Simulation summary

tetragonal SrMg2Al2N4 (P4/m) by r²SCAN -> formation energy from the elements -1.27 eV/atom
rhombohedral YGaSe2 (R-3m), neutral Se vacancy defect by r2SCAN+rVV10 -> change in net magnetic moment per vacancy 0.00 μB
monoclinic Ca3BiI3 (P2_1/m) by r2SCAN+rVV10 -> volume per atom 37.6 Å3/atom
tetragonal MnU4N8 (P4/mmm) by r²SCAN -> volume per atom 12.1 Å3/atom
triclinic SrCeGd11Cu3O24 (P1) by HSE (remark: the magnetic order is undecided) -> magnetic moment 0.17 μ_B/atom
orthorhombic Fe2CoPb (Cmcm) by r²SCAN -> formation energy from the elements 0.25 eV/atom
Sn4O5F6 (C2/m) by r2SCAN+rVV10 -> density 5.93 g/cm3, energy relative to the most stable decomposition products 51 meV per atom, cohesive energy Ec 4.49 eV/atom
In4Se3S (P63mc) by HSE -> calculated direct gap Eg^dir 1.28 eV
rhombohedral Sn3Ge19Si4 (R3) by r2SCAN+rVV10 -> volume per atom 23.3 Å3/atom
orthorhombic KMo2O5 (Immm), (001) facet by r²SCAN -> E_vac − EF 1.06 eV
orthorhombic MgNiIr5CdB2 (Cmmm) by r2SCAN+U -> B0 225 GPa
Sr3Sn2Se5 (P-1), neutral Se vacancy, Se-rich by r2SCAN+rVV10 -> E_f 3.29 eV